DFT results

With r2SCAN+rVV10, we obtain for a surface O atom (bonded to 2 Ga, and to Ti of the adsorbate; 1.8 Å below the adsorbate-free surface's top heavy atom) beside the adsorbed product of the step O-H* + Ti(OiPr)4 → O-Ti(OiPr)3* + iPrOH on hydroxylated β-Ga2O3(010) (5.8 terminal OH/nm², 5.8 bridging OH/nm²) (coverage 0.73 per nm²) (remark: the product may have lower forms) a smallest bonded O–Ga distance of 1.83 Å, an O-Ga bond length (max) of 1.93 Å and a bond length between surface O and adsorbate Ti of 1.93 Å.